Simulation summary

## hydroxylated monoclinic ZrO2(001), with 7.5 bridging OH per nm², reaction O-H* + O-Hf(NMe2)3* → (O)2Hf(NMe2)2* + HNMe2 (later ligand exchange; following O-H* + Hf(NMe2)4 → O-Hf(NMe2)3* + HNMe2; the grafted Hf is bonded to two O and one OH of the surface), 1.07 nm² cell
rev-vdW-DF2//r2SCAN+rVV10 results
remark: not checked against measurements; other bonds change too
energy of reaction to the separated products: 0.61 eV
reaction energy ΔE before by-product desorption, products adsorbed: -0.29 eV
desorption energy of the gaseous product: 0.90 eV

## amorphous SiO2 film surface with an areal OH density of 4.1/nm², HfCl4 adsorbed on a full inhibitor layer of pivalic acid (bound by tBuCOOH + OH* → C5H9O2* + H2O; 2.8 per nm²), less one molecule per cell,, 1.45 nm² cell, gas at 10 Pa
transition-state theory on ωB97M-V//r2SCAN+rVV10 results
remark: not checked against measurements; one patch of a glass that a learned potential made; the slab has a lower form; with estimated vibrations
log10 θ_eq of the intact molecule at 250 °C, neglecting reactions: -1.0

## 5-layer stack of WS2 in AbA BcB CaC AbA CaC stacking, sites lettered from the bottom, anions in capitals
HSE06-D3(BJ) on r2SCAN+rVV10 geometries results
remark: not checked against measurements
Δφ (electrostatic potential in vacuum, above minus below): -99.1 mV
vertical electric polarisation P_2D (upwards taken as positive): -0.877 pC/m

## Ir(acac)3 adsorbed on Ir(111), acac: acetylacetonate
optB88-vdW//rev-vdW-DF2 results
remark: the same calculation in rev-vdW-DF2 missed its lab check
E_ad (negative = bound): -2.22 eV
formation energy relative to Ir(s), CH4(g), H2O(g) and H2(g): 14.46 eV